At the SOGGA11 level, vanadium substituting for Cr in Fe5Cr4 (space group I4/mmm) (1 in 12) shows a near-Fermi-level density of states (DOS, window half-width ≈ 0.4 eV) of 1.098 states/eV per atom, a spin polarization near the Fermi level of 14.94 % and a maximum spin magnetic moment on a single atom of 2.163 μB.

According to optB88-vdW, GeSi4C2 (space group Cm) has a near-Fermi-level density of states (DOS, window half-width ≈ 0.4 eV) of 0.178 states/eV per atom.

At the DFT-LDA level, Zr3HfC2 (space group P-3m1) shows a near-Fermi-level density of states (DOS, window half-width ≈ 0.4 eV) of 0.826 states/eV per atom.

According to WC, a neutral Mo-on-Pt antisite defect in PtCo4Mo (space group F-43m) (24-atom cell) has a near-Fermi-level density of states (DOS, window half-width ≈ 0.4 eV) of 1.506 states/eV per atom, a spin polarization near the Fermi level of -36.50 %, a total spin moment per cell of 18.42 μB and a maximum spin magnetic moment on a single atom of 1.208 μB.